Calculated properties

Formula  Space group  Case  Method  Result
TaNbC2  I41/amd  interstitial H  DFT (r2SCAN)  binding energy for single-H insertion -1.89 eV; change in cell volume induced by one extra hydrogen atom 3.6 Å³; change in total magnetization of the cell upon insertion of one H atom 0.00 μ_B
K2AgSb (potassium silver antimonide)  #63  -  DFT (r2SCAN)  calculated band-gap energy 1.42 eV
ordered LiBa0.75Sr0.25As  #164  -  the study of doping limits (r2SCAN, against HSE06's band edges)  Fermi-level limit for hole doping, measured upward from the top of the valence band -0.46 eV; n-type doping limit (E_CBM − E_F) -0.25 eV
RhCsGeSeS3  #148  elements: metals  DFT (r2SCAN)  lowest energy change on exchanging the positions of two dissimilar atoms 2.23 eV
Zr12Ni13Si11 (zirconium nickel silicide)  #6  -  DFT (r2SCAN)  mean atomic volume 14.8 Å³ per atom
Sc37Si30S7  #35  -  DFT (r2SCAN)  calculated band-gap energy 0.00 eV
Ti2TaW2C5 (titanium tantalum tungsten carbide)  #166  -  DFT (r2SCAN)  enthalpy of formation -0.54 eV per atom
Pd3Se8 (palladium selenide)  #1  -  DFT (r2SCAN)  mean atomic volume 26.1 Å³ per atom
KPt2B (potassium platinum boride)  #123  -  r2SCAN+rVV10  magnetic moment per atom 0.00 μB per atom
Sr2PaN3 (strontium protactinium nitride)  #70  -  DFT (r2SCAN)  density 7.17 g/cm3; decomposition energy ΔE_d (compound minus competing phases) -112 meV/atom; cohesive energy 5.54 eV per atom
Zr4W3Re5 intermetallic  #6  (1 2 0) surface plane  DFT (r2SCAN)  surface energy 3.06 J m-2
CuScS2 (copper scandium sulfide)  #12  (1 0 2) surface plane  DFT (r2SCAN)  surface energy 0.44 J m-2